According to evGW@r2SCAN, As1 Cl5 in P21/c has a calculated minimum vertical band gap of 4.474 eV.